DFT results

| compound | symmetry | case | theory | result |
|---|---|---|---|---|
| Co2GaIr2Ti2Zn | P-4m2, #115 | Hf substitutional on Ti (HfTi) (site 2 of 2), sublattice concentration 1/8 | N12 | density of states within about 0.4 eV of the Fermi level 0.476 states/eV per atom; spin polarisation near the Fermi level 36.87 %; net spin moment of the cell 4.043 μB; largest spin moment on one atom 0.554 μB |
| CaMgIn | P31m | neutral Mg-on-Ca antisite, 27-atom cell | PBEsol | density of states within about 0.4 eV of the Fermi level 0.546 states/eV per atom |